Relaxed structures from a DFT study of these cases:
- a Si dangling bond (backed by two Si and one O) with B in place of the Si near the interface of Al2O3 on Si(001)
- a Si dangling bond (backed by two Si and one O) near the interface of Al2O3 on Si(001)

They can include metastable forms and reference structures, such as a clean host or a free molecule. Learned potentials proposed many of the starting structures, and made any amorphous part.

A periodic cell (Al54BH3O93Si103, charge +2), relaxed in r2SCAN:
254
Lattice="10.8885 0 0 0 10.8885 0 0.0498 0.3116 31.9149" pbc="T T T"
O 1.458 4.238 0.039
O 4.031 7.088 0.109
Si 8.367 2.571 0.534
Si 0.239 5.285 0.515
Si 5.102 5.913 0.515
Si 6.005 10.422 0.48
Si 7.739 8.755 0.626
Si 10.695 0.432 0.665
Si 2.568 3.178 0.686
Si 3.038 8.252 0.703
Si 6.867 1.33 1.833
Si 1.382 6.955 1.797
Si 6.804 6.967 1.825
Si 1.431 1.542 1.947
Si 9.564 4.156 1.865
Si 9.493 9.689 1.872
Si 4.106 4.335 1.976
Si 4.313 9.671 1.991
Si 5.518 2.833 3.146
Si 2.843 0.15 3.225
Si 8.206 5.584 3.154
Si 0.035 8.309 3.167
Si 8.208 0.129 3.34
Si 0.01 2.849 3.314
Si 2.71 5.656 3.306
Si 5.545 8.259 3.366
Si 6.86 4.212 4.536
Si 1.421 9.667 4.541
Si 4.158 1.532 4.589
Si 1.385 4.241 4.632
Si 9.56 6.951 4.55
Si 9.57 1.493 4.673
Si 4.111 6.951 4.668
Si 6.885 9.634 4.696
Si 0.076 0.117 5.968
Si 5.492 0.153 5.988
Si 2.775 2.869 5.968
Si 8.199 2.885 5.98
Si 0.024 5.608 5.973
Si 5.5 5.552 5.959
Si 2.753 8.334 5.983
Si 8.252 8.277 6.015
Si 1.419 1.492 7.328
Si 6.855 1.513 7.344
Si 4.136 4.216 7.327
Si 9.565 4.239 7.336
Si 6.858 6.918 7.338
Si 1.403 6.959 7.333
Si 4.12 9.679 7.341
Si 9.613 9.659 7.339
Si 2.762 0.136 8.726
Si 8.238 0.141 8.698
Si 0.042 2.857 8.699
Si 5.484 2.868 8.715
Si 2.782 5.586 8.693
Si 8.22 5.583 8.732
Si 0.064 8.315 8.725
Si 5.493 8.303 8.702
Si 1.413 4.223 10.038
Si 6.875 9.669 10.047
Si 4.132 1.493 10.055
Si 9.575 1.5 10.083
Si 6.854 4.219 10.069
Si 4.144 6.933 10.068
Si 9.586 6.969 10.067
Si 1.405 9.665 10.096
Si 5.53 0.159 11.421
Si 2.758 2.845 11.416
Si 0.067 5.603 11.415
Si 2.774 8.283 11.447
Si 0.034 0.133 11.485
Si 8.179 2.848 11.461
Si 5.538 5.6 11.467
Si 8.222 8.317 11.456
Si 4.178 4.164 12.723
Si 9.54 4.275 12.719
Si 4.186 9.654 12.716
Si 1.409 1.507 12.81
Si 1.424 6.916 12.822
Si 6.827 1.5 12.871
Si 6.909 6.962 12.858
Si 9.527 9.685 12.854
Si 10.84 2.922 14.084
Si 2.883 5.511 14.1
Si 2.863 10.989 14.095
Si 10.894 8.276 14.177
Si 5.514 8.365 14.188
Si 5.463 2.895 14.254
Si 8.263 5.557 14.258
Si 8.148 11.026 14.298
Si 1.454 4.16 15.368
Si 4.286 6.825 15.447
Si 1.458 9.651 15.377
Si 9.487 1.641 15.529
Si 4.093 1.476 15.591
Si 6.79 4.276 15.649
Si 9.605 6.937 15.657
Si 6.747 9.699 15.73
B 6.002 6.066 16.382
Si 0.438 0.562 16.453
Si 2.135 2.262 16.623
Si 0.521 5.799 16.749
Si 2.72 8.109 16.653
Si 7.971 8.097 17.016
Si 7.962 2.733 17.1
O 6.814 6.855 17.102
O 1.578 7.01 17.126
Si 5.579 0.449 17.16
O 6.946 1.409 17.531
O 3.597 8.765 17.813
H 0.07 0.264 17.86
O 0.393 5.03 18.165
O 2.184 2.355 18.267
O 8.475 8.694 18.403
O 8.398 3.329 18.501
O 5.184 0.372 18.781
Al 1.613 0.872 19.326
Al 0.949 3.657 19.292
O 1.496 10.054 19.253
Al 7.009 0.865 19.48
O 5.509 7.653 19.512
Al 3.783 8.245 19.458
O 8.771 0.586 19.604
O 2.388 4.68 19.638
O 5.259 4.806 19.628
O 0.313 2.045 19.69
O 7.91 5.59 19.845
Al 1.138 6.081 19.761
Al 6.236 6.139 19.984
O 2.263 7.487 19.967
Al 8.648 9.591 19.955
O 10.694 7.259 20.063
Al 7.738 3.758 20.179
O 6.601 2.343 20.288
Al 0.875 8.811 20.348
O 6.923 10.129 20.337
Al 3.859 4.457 20.537
O 0.089 4.769 20.506
Al 4.398 11.064 20.481
O 2.866 1.04 20.566
Al 9.829 1.54 20.66
Al 9.171 6.555 20.709
O 4.298 9.356 20.732
O 10.187 9.656 20.797
Al 6.058 8.654 20.987
O 8.13 8.072 21.088
O 9.11 3.085 21.203
O 4.133 3.059 21.588
O 6.09 6.663 21.722
O 5.279 0.734 21.9
Al 2.725 2.027 22.039
O 6.941 4.075 22.015
O 3.433 5.544 21.972
O 10.625 0.916 22.079
Al 5.854 2.517 22.05
O 1.396 9.232 22.11
O 1.492 3.308 22.182
Al 10.535 4.38 22.169
O 9.099 5.637 22.251
Al 10.637 10.017 22.527
Al 4.68 6.485 22.743
O 6.247 9.133 22.744
O 7.393 1.676 22.886
Al 8.227 8.43 22.886
Al 6.704 10.933 22.894
Al 8.359 3.117 22.982
Al 2.206 4.72 22.957
O 0.745 5.66 23.032
Al 7.261 5.56 23.093
O 10.017 8.306 23.184
O 8.388 10.212 23.226
O 4.001 7.957 23.291
O 2.115 1.063 23.362
Al 2.457 8.784 23.404
O 10.108 3.141 23.5
Al 0.337 1.699 23.648
O 5.31 2.736 23.931
O 5.511 5.554 23.948
O 7.662 7.136 23.947
Al 0.04 7.009 23.965
O 7.961 4.33 24.306
Al 5.011 9.202 24.262
O 10.732 10.822 24.274
O 2.987 4.098 24.382
O 5.802 10.841 24.499
O 1.49 7.878 24.588
O 3.261 9.873 24.593
Al 4.754 4.201 24.68
Al 9.111 10.472 24.843
Al 2.223 0.468 25.096
Al 5.125 1.436 25.07
O 1.038 2.018 25.401
O 10.268 6.149 25.351
Al 8.88 5.056 25.587
Al 7.393 7.667 25.64
O 5.711 8.296 25.642
O 3.496 1.61 25.697
O 8.546 9.035 25.692
Al 2.322 3.169 25.858
O 8.568 0.605 26.186
Al 1.981 8.405 26.242
O 7.727 6.09 26.437
O 1.501 10.2 26.42
O 5.908 2.034 26.548
O 4.486 4.342 26.457
O 1.859 4.92 26.518
O 9.877 4.221 26.811
O 3.47 7.44 26.757
Al 0.286 5.721 26.913
Al 3.397 5.702 27.056
Al 7.368 1.366 27.179
O 0.789 7.497 27.201
Al 5.194 8.11 27.415
Al 8.236 9.742 27.363
O 2.741 2.899 27.738
Al 4.733 2.857 27.653
O 7.256 8.28 27.68
Al 0.433 10.865 27.7
O 9.962 9.719 27.933
Al 9.686 2.971 27.991
O 7.977 2.636 28.183
O 5.657 6.533 28.249
Al 7.619 6.578 28.166
O 7.059 10.879 28.212
O 10.632 1.512 28.328
O 4.683 9.415 28.387
O 9.435 6.88 28.542
Al 10.637 8.127 28.496
O 0.525 5.205 28.678
O 4.442 1.344 28.753
O 3.32 5.28 28.839
Al 2.714 1.534 28.937
O 5.603 3.768 28.94
Al 1.92 4.184 28.889
O 1.804 10.933 28.918
Al 5.46 10.747 29.108
O 7.962 5.211 29.291
Al 5.008 5.391 29.401
Al 7.283 3.624 29.521
Al 9.815 5.395 29.612
O 9.915 3.5 29.687
O 1.664 2.678 29.905
O 0.562 8.568 29.902
Al 10.865 2.059 30.157
Al 1.408 9.935 30.358
O 5.704 10.917 30.834
O 0.396 0.421 31.024
O 5.522 5.544 31.026
O 7.527 3.154 31.152
O 10.292 6.002 31.167
H 8.215 8.683 31.162
H 3.446 2.866 31.534
O 2.62 9.624 31.503
O 9.783 1.975 31.888

A periodic cell (Al54BH3O93Si103), relaxed in r2SCAN:
254
Lattice="10.8885 0 0 0 10.8885 0 0.0498 0.3116 31.9149" pbc="T T T"
O 1.447 4.237 0.044
O 4.031 7.091 0.112
Si 8.366 2.579 0.548
Si 0.234 5.291 0.529
Si 5.104 5.918 0.531
Si 6.002 10.429 0.494
Si 7.734 8.761 0.644
Si 10.696 0.441 0.68
Si 2.561 3.184 0.702
Si 3.038 8.252 0.72
Si 6.865 1.336 1.845
Si 1.381 6.958 1.815
Si 6.802 6.971 1.844
Si 9.561 4.163 1.88
Si 9.494 9.696 1.886
Si 1.429 1.547 1.964
Si 4.106 4.338 1.986
Si 4.31 9.677 2.004
Si 2.842 0.154 3.242
Si 5.516 2.839 3.16
Si 8.204 5.59 3.171
Si 0.034 8.314 3.181
Si 0.006 2.855 3.329
Si 2.711 5.657 3.319
Si 8.208 0.136 3.354
Si 5.542 8.267 3.38
Si 4.157 1.537 4.608
Si 6.858 4.216 4.557
Si 9.559 6.957 4.572
Si 1.419 9.672 4.563
Si 9.568 1.499 4.694
Si 1.385 4.245 4.652
Si 4.11 6.955 4.687
Si 6.883 9.641 4.715
Si 0.075 0.125 5.98
Si 5.493 0.158 6
Si 2.773 2.874 5.98
Si 8.197 2.89 5.993
Si 0.025 5.612 5.983
Si 5.497 5.559 5.971
Si 2.752 8.336 5.995
Si 8.249 8.283 6.026
Si 4.136 4.22 7.346
Si 1.419 1.497 7.351
Si 6.854 1.518 7.368
Si 9.566 4.245 7.355
Si 6.857 6.923 7.359
Si 1.403 6.963 7.355
Si 4.119 9.683 7.359
Si 9.612 9.664 7.358
Si 2.764 0.139 8.731
Si 8.24 0.144 8.705
Si 0.041 2.863 8.704
Si 5.483 2.874 8.722
Si 2.782 5.59 8.699
Si 8.222 5.587 8.738
Si 0.062 8.32 8.73
Si 5.491 8.309 8.707
Si 4.131 1.498 10.072
Si 9.577 1.504 10.101
Si 1.411 4.228 10.055
Si 6.854 4.226 10.087
Si 4.144 6.937 10.085
Si 9.586 6.975 10.085
Si 1.404 9.668 10.112
Si 6.874 9.672 10.064
Si 5.531 0.167 11.417
Si 2.757 2.849 11.412
Si 0.069 5.611 11.416
Si 2.769 8.285 11.444
Si 0.037 0.137 11.486
Si 8.181 2.852 11.459
Si 5.542 5.608 11.463
Si 8.217 8.317 11.457
Si 4.173 4.177 12.726
Si 9.539 4.284 12.731
Si 4.189 9.656 12.72
Si 1.41 1.515 12.823
Si 1.424 6.921 12.837
Si 6.834 1.501 12.881
Si 6.906 6.968 12.878
Si 9.529 9.68 12.863
Si 10.846 2.932 14.072
Si 2.888 5.523 14.09
Si 2.862 10.989 14.077
Si 5.469 2.901 14.227
Si 10.89 8.277 14.176
Si 5.511 8.369 14.172
Si 8.158 0.141 14.29
Si 8.264 5.565 14.252
Si 1.448 4.185 15.372
Si 1.468 9.645 15.379
Si 9.498 1.651 15.534
Si 4.287 6.835 15.462
Si 4.099 1.481 15.574
Si 6.776 4.287 15.652
Si 9.601 6.943 15.684
Si 6.757 9.689 15.729
Si 0.468 0.583 16.422
B 5.99 6.057 16.376
Si 2.151 2.279 16.583
Si 2.717 8.103 16.642
Si 0.514 5.804 16.752
Si 7.951 8.088 17.011
Si 5.588 0.442 17.105
Si 7.959 2.748 17.06
O 6.805 6.839 17.134
O 1.578 7.007 17.172
O 6.952 1.409 17.52
O 3.569 8.776 17.823
H 0.142 0.311 17.85
O 2.179 2.359 18.245
O 0.386 5.039 18.193
O 8.437 8.68 18.428
O 8.36 3.328 18.49
O 5.199 0.365 18.749
Al 1.013 3.632 19.238
Al 1.602 0.857 19.282
O 1.474 10.037 19.282
Al 7.006 0.887 19.418
O 5.476 7.656 19.527
Al 3.747 8.259 19.455
O 8.769 0.594 19.591
O 2.446 4.676 19.579
O 0.325 2.048 19.68
O 5.311 4.77 19.651
Al 1.143 6.055 19.734
O 7.901 5.611 19.832
Al 8.627 9.62 19.94
Al 6.229 6.154 19.961
O 2.248 7.473 19.993
Al 7.688 3.77 20.135
O 10.679 7.218 20.077
O 6.584 2.328 20.289
Al 0.853 8.784 20.351
O 6.904 10.171 20.356
Al 4.423 11.066 20.424
O 2.886 1.036 20.507
Al 3.877 4.443 20.518
Al 9.822 1.578 20.624
O 0.228 4.695 20.558
Al 9.113 6.624 20.685
O 4.287 9.369 20.726
O 10.158 9.628 20.805
Al 6.041 8.676 20.977
O 8.078 8.1 21.093
O 9.078 3.117 21.171
O 4.135 3.054 21.58
O 6.073 6.638 21.722
O 5.223 0.742 21.909
O 10.612 0.928 22.044
Al 2.813 1.925 22.039
Al 5.845 2.512 22.035
O 6.921 4.074 22.017
O 3.399 5.504 21.969
Al 10.44 4.435 22.144
O 1.376 9.211 22.108
O 9.07 5.682 22.216
O 1.517 3.133 22.346
Al 10.639 10.033 22.516
Al 4.642 6.471 22.721
O 6.224 9.132 22.745
O 7.361 1.675 22.881
Al 8.21 8.448 22.892
Al 6.671 10.931 22.885
Al 8.325 3.118 22.963
Al 2.175 4.656 22.954
O 0.718 5.613 23.044
Al 7.224 5.577 23.076
O 9.997 8.303 23.182
O 8.361 10.225 23.242
O 2.179 0.919 23.324
O 3.981 7.959 23.265
Al 2.432 8.773 23.403
Al 0.429 1.809 23.507
O 10.07 3.173 23.45
O 5.288 2.738 23.94
O 5.488 5.571 23.946
Al 10.911 6.995 23.947
O 7.648 7.144 23.945
O 10.758 10.819 24.244
O 7.943 4.347 24.293
Al 4.989 9.181 24.268
O 2.992 4.136 24.405
O 5.744 10.835 24.486
O 1.471 7.846 24.573
Al 4.753 4.213 24.685
O 3.212 9.776 24.7
Al 9.139 10.487 24.833
Al 2.159 0.452 25.078
Al 5.086 1.432 25.071
O 1.046 2.062 25.291
O 10.252 6.153 25.348
Al 8.869 5.056 25.58
Al 7.398 7.676 25.637
O 5.712 8.292 25.642
O 3.458 1.587 25.69
O 8.552 9.046 25.688
Al 2.322 3.169 25.84
O 8.562 0.611 26.181
Al 2.002 8.44 26.198
O 7.721 6.093 26.435
O 1.45 10.224 26.431
O 5.887 2.027 26.547
O 4.494 4.349 26.466
O 1.852 4.918 26.534
O 9.869 4.219 26.803
O 3.472 7.442 26.754
Al 0.281 5.741 26.905
Al 3.393 5.707 27.052
Al 7.359 1.373 27.172
O 0.799 7.519 27.175
Al 5.19 8.113 27.414
Al 8.23 9.753 27.354
O 2.739 2.897 27.726
Al 4.731 2.867 27.663
O 7.256 8.287 27.672
Al 0.417 10.861 27.737
O 9.942 9.723 27.946
Al 9.677 2.977 27.992
O 7.966 2.646 28.178
Al 7.618 6.585 28.164
O 7.053 10.887 28.207
O 10.622 1.519 28.331
O 5.659 6.542 28.257
O 4.686 9.424 28.381
O 9.44 6.884 28.526
Al 10.644 8.132 28.476
O 0.518 5.222 28.671
O 4.438 1.355 28.761
O 3.319 5.282 28.835
Al 2.708 1.544 28.94
O 5.603 3.778 28.945
Al 1.912 4.194 28.868
O 1.804 10.941 28.93
Al 5.457 10.754 29.118
O 7.963 5.222 29.289
Al 5.004 5.401 29.411
Al 7.284 3.636 29.529
Al 9.817 5.408 29.615
O 9.91 3.513 29.681
O 1.652 2.693 29.889
O 0.569 8.585 29.877
Al 10.856 2.075 30.178
Al 1.407 9.943 30.374
O 5.706 10.92 30.838
O 0.399 0.431 31.03
O 5.522 5.555 31.031
O 7.536 3.161 31.153
O 10.3 6.011 31.165
H 8.204 8.694 31.174
H 3.424 2.87 31.537
O 2.622 9.614 31.505
O 9.787 1.987 31.883

A periodic cell (Al54BH3O93Si103), relaxed in HSE06:
254
Lattice="10.8885 0 0 0 10.8885 0 0.0498 0.3116 31.9149" pbc="T T T"
O 1.425 4.225 0.094
O 4.016 7.09 0.137
Si 0.22 5.287 0.549
Si 5.094 5.922 0.539
Si 5.996 10.426 0.511
Si 8.366 2.582 0.556
Si 10.692 0.46 0.688
Si 2.543 3.181 0.736
Si 3.021 8.246 0.74
Si 7.728 8.767 0.676
Si 1.37 6.953 1.835
Si 6.863 1.338 1.851
Si 9.546 4.167 1.898
Si 6.788 6.975 1.862
Si 9.492 9.71 1.901
Si 1.415 1.55 1.998
Si 4.103 4.34 1.996
Si 4.298 9.677 2.014
Si 5.515 2.841 3.168
Si 8.192 5.595 3.185
Si 0.029 8.321 3.193
Si 2.836 0.155 3.258
Si 10.882 2.863 3.349
Si 2.708 5.658 3.331
Si 8.205 0.145 3.364
Si 5.532 8.273 3.392
Si 4.155 1.541 4.617
Si 6.851 4.219 4.569
Si 9.553 6.963 4.58
Si 1.416 9.674 4.575
Si 9.559 1.506 4.709
Si 1.381 4.25 4.664
Si 4.104 6.96 4.698
Si 6.879 9.647 4.721
Si 0.072 0.131 5.986
Si 5.491 0.164 6.006
Si 2.771 2.879 5.986
Si 8.191 2.897 6.005
Si 0.022 5.621 5.989
Si 5.493 5.565 5.977
Si 2.749 8.341 6.005
Si 8.245 8.29 6.031
Si 4.134 4.226 7.35
Si 1.418 1.503 7.354
Si 6.85 1.524 7.375
Si 9.565 4.252 7.36
Si 6.854 6.929 7.362
Si 1.4 6.969 7.362
Si 4.118 9.69 7.363
Si 9.61 9.671 7.361
Si 2.764 0.145 8.732
Si 8.241 0.152 8.706
Si 0.042 2.87 8.704
Si 5.481 2.883 8.724
Si 2.782 5.597 8.701
Si 8.222 5.596 8.739
Si 0.061 8.329 8.732
Si 5.492 8.316 8.708
Si 4.132 1.506 10.07
Si 9.579 1.512 10.101
Si 1.414 4.234 10.054
Si 6.855 4.234 10.085
Si 4.146 6.945 10.084
Si 9.588 6.982 10.083
Si 1.406 9.676 10.111
Si 6.877 9.678 10.062
Si 5.536 0.177 11.409
Si 2.759 2.855 11.41
Si 0.073 5.618 11.409
Si 2.772 8.294 11.44
Si 0.041 0.146 11.483
Si 8.184 2.861 11.452
Si 5.546 5.618 11.459
Si 8.222 8.325 11.452
Si 4.176 4.186 12.717
Si 9.543 4.293 12.722
Si 4.194 9.668 12.707
Si 1.413 1.522 12.822
Si 1.428 6.928 12.829
Si 6.838 1.511 12.872
Si 6.912 6.977 12.871
Si 9.535 9.688 12.856
Si 10.848 2.942 14.063
Si 2.892 5.532 14.078
Si 2.872 11 14.068
Si 5.475 2.913 14.215
Si 8.273 5.575 14.24
Si 10.896 8.283 14.166
Si 5.517 8.384 14.154
Si 8.164 0.151 14.275
Si 1.452 4.191 15.359
Si 4.3 6.846 15.438
Si 1.484 9.646 15.361
Si 9.504 1.657 15.52
Si 4.109 1.492 15.561
Si 6.787 4.296 15.634
Si 9.61 6.949 15.674
Si 6.768 9.698 15.71
Si 0.483 0.589 16.392
B 6.003 6.069 16.351
Si 2.156 2.285 16.563
Si 2.729 8.1 16.627
Si 0.524 5.807 16.746
Si 7.964 2.754 17.046
Si 7.96 8.096 16.994
Si 5.606 0.451 17.085
O 6.81 6.853 17.105
O 1.587 7.01 17.141
O 6.966 1.413 17.502
H 0.163 0.315 17.822
O 3.569 8.759 17.821
O 2.163 2.362 18.224
O 0.407 5.05 18.192
O 8.438 8.686 18.411
O 8.353 3.33 18.479
O 5.217 0.373 18.725
Al 1.024 3.63 19.234
Al 1.603 0.858 19.275
O 1.459 10.042 19.29
Al 7.018 0.891 19.403
Al 3.736 8.256 19.455
O 8.775 0.589 19.587
O 2.451 4.671 19.593
O 5.458 7.635 19.559
O 0.332 2.048 19.68
O 5.311 4.763 19.669
Al 1.139 6.048 19.738
O 7.896 5.605 19.835
Al 8.625 9.616 19.929
Al 6.227 6.143 19.994
O 2.237 7.473 19.989
Al 7.687 3.765 20.127
O 10.674 7.208 20.081
O 6.586 2.323 20.282
Al 0.844 8.78 20.35
O 6.905 10.172 20.337
Al 4.44 11.079 20.398
O 2.902 1.045 20.484
Al 3.878 4.437 20.532
Al 9.827 1.575 20.618
O 0.234 4.682 20.556
Al 9.105 6.623 20.683
O 4.289 9.386 20.699
O 10.148 9.614 20.807
Al 6.035 8.694 20.962
O 8.066 8.096 21.084
O 9.074 3.111 21.159
O 4.139 3.046 21.588
O 6.086 6.609 21.747
O 5.226 0.741 21.895
O 10.611 0.918 22.035
Al 2.826 1.906 22.033
Al 5.852 2.506 22.031
O 6.926 4.062 22.019
O 3.402 5.494 21.986
Al 10.433 4.438 22.137
O 1.365 9.195 22.109
O 9.07 5.682 22.21
O 1.536 3.113 22.358
Al 10.635 10.025 22.514
Al 4.647 6.462 22.733
O 6.216 9.13 22.73
O 7.359 1.67 22.879
Al 8.204 8.441 22.884
Al 6.664 10.927 22.88
Al 8.326 3.114 22.95
Al 2.174 4.642 22.959
O 0.718 5.601 23.039
Al 7.222 5.57 23.074
O 9.99 8.294 23.183
O 8.349 10.215 23.241
O 2.179 0.891 23.306
O 3.98 7.957 23.254
O 10.074 3.165 23.426
Al 2.425 8.761 23.399
Al 0.439 1.806 23.486
O 5.288 2.733 23.945
Al 10.909 6.987 23.941
O 7.645 7.141 23.942
O 5.488 5.562 23.959
O 10.749 10.811 24.237
O 7.958 4.346 24.284
Al 4.982 9.174 24.262
O 2.987 4.147 24.424
O 5.728 10.828 24.471
O 1.47 7.832 24.568
Al 4.752 4.204 24.688
O 3.199 9.754 24.704
Al 9.134 10.473 24.827
Al 2.149 0.44 25.064
Al 5.086 1.425 25.068
O 1.055 2.053 25.271
O 10.268 6.138 25.346
Al 8.877 5.054 25.575
Al 7.396 7.674 25.634
O 5.71 8.292 25.637
O 3.455 1.569 25.664
O 8.553 9.035 25.681
Al 2.339 3.141 25.834
O 8.54 0.585 26.18
Al 2.006 8.436 26.189
O 7.733 6.094 26.428
O 1.452 10.222 26.434
O 4.508 4.341 26.466
O 5.881 2.008 26.552
O 1.859 4.882 26.593
O 3.476 7.433 26.75
O 9.869 4.214 26.8
Al 0.281 5.739 26.911
Al 3.416 5.7 27.053
Al 7.355 1.36 27.181
O 0.803 7.514 27.169
Al 8.231 9.753 27.341
Al 5.2 8.111 27.414
O 2.773 2.871 27.707
Al 4.745 2.863 27.674
O 7.257 8.282 27.657
Al 0.424 10.856 27.746
O 9.943 9.724 27.927
Al 9.677 2.977 27.993
O 7.968 2.639 28.174
Al 7.627 6.584 28.155
O 7.06 10.878 28.219
O 10.627 1.52 28.327
O 5.666 6.538 28.252
O 4.704 9.417 28.388
O 9.442 6.89 28.53
Al 10.644 8.137 28.464
O 0.512 5.227 28.672
O 4.45 1.352 28.782
Al 1.916 4.198 28.787
O 3.335 5.27 28.825
Al 2.722 1.548 28.945
O 1.81 10.953 28.94
O 5.62 3.779 28.951
Al 5.467 10.745 29.133
O 7.973 5.223 29.282
Al 5.014 5.4 29.412
Al 7.303 3.636 29.532
Al 9.823 5.412 29.619
O 9.907 3.511 29.677
O 1.66 2.719 29.852
O 0.559 8.62 29.855
Al 10.875 2.089 30.169
Al 1.404 9.957 30.383
O 5.711 10.904 30.854
O 0.412 0.459 31.042
O 5.511 5.573 31.034
O 7.544 3.174 31.16
O 10.302 6.001 31.174
H 8.201 8.697 31.212
O 2.592 9.601 31.528
H 3.379 2.852 31.562
O 9.789 2 31.893
